{"compound": "Fe2CoGe", "space_group": "P4/mmm", "method": "MACE-MPA-0 (machine-learned potential)", "remark": "doubtful: the cell and its end members may not have kept one structure", "energy relative to the composition-weighted average of Fe₃Ge and Co₃Ge in their Pm3̄m forms [meV per atom]": -17.50}
{"compound": "FeCo₅Ge₂", "space_group": "I4/mmm, No. 139", "method": "MACE-MPA-0 (machine-learned potential)", "remark": "doubtful: the cell and its end members may not have kept one structure", "energy relative to the composition-weighted average of Fe₃Ge and Co₃Ge in their Pm3̄m forms [meV per atom]": -14.36}